First-principles data

Formula; Space group; Theory; Remark; E_f [eV atom⁻¹]
ThCd2; P6/mmm, no. 191; MACE-MPA-0 (machine-learned potential); -; -0.19
Pt3PdSi4; Pm, no. 6; RPBE+SOC; doubtful: it includes the strain energy of another functional's geometry; -0.57